Calculated properties

Formula; System; Functional; Remark; Ionisation potential at the negatively polarised face [eV]; Electron affinity of the negative polar surface [eV]; Theoretical E_gap (counting any surface states) [eV]
unsupported 5-cation-layer (111) slab cleaved from ferroelectric o-Hf₀.₅Zr₀.₅O₂ (Pca21); slab with 4 additional O per side in a 45 Å² cell forming surface peroxide, c as the polar axis, Hf planes alternating with Zr planes; r²SCAN+rVV10; "not checked against measurements; the k-mesh can miss a band edge"; 7.72; 5.31; 2.42